compound  symmetry  case  theory  result  expt.
α-quartz GeO2  P3121, no. 152  -  DFT (r2SCAN)  thermal expansion at 300 K (a) 12.2 ppm/K; thermal expansion at 300 K (b) 12.2 ppm/K; thermal expansion at 300 K (c) 0.8 ppm/K  GeO2 (phase not stated): linear thermal expansion coefficient = 6 10⁻⁶/K (in the basal plane, 300 K); GeO2 (tetragonal, P42/mnm): linear thermal expansion coefficient = 1.61 10⁻⁶/K (along c, 300 K)
UO4H2  Cmce, no. 64  p-type transport  HSE06 + SOC  highest power factor over relaxation time (300 K) 5.5 ×10¹⁰ W/(m K² s); highest power factor over relaxation time (600 K) 18 ×10¹⁰ W/(m K² s); highest power factor over relaxation time (900 K) 30 ×10¹⁰ W/(m K² s)  -